Calculated properties

PBEsol+DMFT run on HfCrAlC (space group P-6m2, No. 187), Zn_Al (next to 6 Al and 6 Cr), substitution level 1/8 finished: largest lasting moment of a d shell in the paramagnet = 1.019 μB, largest instantaneous moment of a d shell = 2.209 μB
LDA run on (100) Mg₂CdZnO₄ surface (space group I-42m, No. 121), 7.1 Å thick film finished: electron affinity = 6.21 eV
HSEsol run on ZnAl₂SeTe₃ (space group P1, No. 1) finished: volume = 28.3 Å³ per atom
PBEsol run on SnGe2SiSe7S (space group P1) finished: mean electron mass = 0.60 electron masses